First-principles data

Compound	Space group	System	Functional	Result
tetragonal Bi3O2Se3	I4/mmm	Cl_i	the study of a defect (r2SCAN+rVV10, against HSE06's band edges)	defect formation energy E_f (EF at midgap, most favorable chemical potentials) 1.65 eV; midgap interstitial formation energy E_form relative to the elemental phase -0.08 eV
rhombohedral HgIn4As4Se	R3m	O_i	the study of a defect (r2SCAN+rVV10, against HSE06's band edges)	defect formation energy E_f (EF at midgap, most favorable chemical potentials) 1.75 eV; midgap interstitial formation energy E_form relative to the elemental phase -0.96 eV
beta-TaON	P21/c	interstitial Zn	the study of a defect (r2SCAN, against HSE06's band edges, with one trapped carrier's self-interaction removed)	defect formation energy E_f (EF at midgap, most favorable chemical potentials) 1.89 eV; midgap interstitial formation energy E_form relative to the elemental phase 1.89 eV
monoclinic C6H12O	Pc	vanadium replacing carbon	the study of a defect (r2SCAN+rVV10, against HSE06's band edges)	defect formation energy E_f (EF at midgap, most favorable chemical potentials) 5.10 eV
chalcopyrite copper indium telluride	-	Sn_Cu	the study of a defect (r2SCAN, against HSE06's band edges)	defect formation energy E_f (EF at midgap, most favorable chemical potentials) 1.39 eV
monoclinic SnGe2O6	C2/c	Cu_i	the study of a defect (r2SCAN, against HSE06's band edges)	defect formation energy E_f (EF at midgap, most favorable chemical potentials) -0.74 eV; Cu_i formation energy (EF at midgap, elemental Cu reference) -0.74 eV
brookite titania	-	Ga_Ti	the study of a defect (r2SCAN, against HSE06's band edges)	defect formation energy E_f (EF at midgap, most favorable chemical potentials) 0.72 eV; mid-gap defect formation energy minimised over sites and allowed chemical potentials 0.72 eV
cubic ordered In0.25Al0.75P	P-43m	Na_Al	the study of a defect (r2SCAN, against HSE06's band edges, with one trapped carrier's self-interaction removed)	defect formation energy E_f (EF at midgap, most favorable chemical potentials) 2.52 eV
hexagonal InTa7O19	P-6c2	S_i	the study of a defect (r2SCAN, against HSE06's band edges)	defect formation energy E_f (EF at midgap, most favorable chemical potentials) -1.54 eV; midgap interstitial formation energy E_form relative to the elemental phase -1.54 eV
tetragonal MgBeSe2	I-42d	Si_Se	the study of a defect (r2SCAN, against HSE06's band edges)	defect formation energy E_f (EF at midgap, most favorable chemical potentials) 3.19 eV
cubic indium(III) arsenide	F-43m	Ni_In	the study of a defect (r2SCAN+rVV10, against HSE06's band edges)	defect formation energy E_f (EF at midgap, most favorable chemical potentials) 1.72 eV
tetragonal Mg3BN3 (magnesium boron nitride)	P4/mmm	Li_i	the study of a defect (r2SCAN, against HSE06's band edges)	defect formation energy E_f (EF at midgap, most favorable chemical potentials) 1.81 eV; midgap interstitial formation energy E_form relative to the elemental phase 1.50 eV